Simulation summary

amorphous InGaZnO4 with a low mass density of 5.53 g cm⁻³, O atom (neighbours Zn at 1.84 Å (which has 4 O), Zn at 1.87 Å (4 O), In at 2.11 Å (5 O)), defect-free, quenched sample 3, 1 eV broadening, energy scale calibrated to ZnO's measured peak / LAK with a full core hole on r²SCAN geometries (remark: such values missed their lab check; a learned potential made the glass) / O K-edge absorption onset at a cross section of 0.25 Mb: 531.38 eV / normalized first moment of the O K-edge XAS spectrum over 528–548 eV: 538.64 eV / photon energy of the 1st of 5 absorption maxima at the oxygen K edge: 533.1 eV / absorption peak position E_peak at the O K edge (peak 2 of 5): 536.6 eV / O K-edge XANES peak position (peak 3 of 5): 538.8 eV / E_peak (O K-edge XAS, peak 4 of 5): 544.4 eV